{"compound": "L12 AuCu3", "space_group": "Pm-3m", "system": "Rh substituting for Cu, 16.7% Rh", "method": "LDA", "density of states within about 0.4 eV of the Fermi level [states/eV per atom]": 0.443}
{"compound": "SrCu", "space_group": "Pnma, orthorhombic", "system": "Hf-on-Sr substitution (7-fold site), 1 out of 16", "method": "r2SCAN+D3(BJ)", "density of states within about 0.4 eV of the Fermi level [states/eV per atom]": 0.589}
{"compound": "Ti4ZnAl11", "space_group": "P4mm, tetragonal", "system": "Ga-on-Al substitution (site 6 of 7), 2.27% Ga doping", "method": "GGA-PBEsol", "density of states within about 0.4 eV of the Fermi level [states/eV per atom]": 0.360}
{"compound": "Au2InGa2", "space_group": "P63/mmc, hexagonal", "system": "neutral missing In atom, supercell size: 30 atoms", "method": "GGA-PBEsol", "density of states within about 0.4 eV of the Fermi level [states/eV per atom]": 0.378}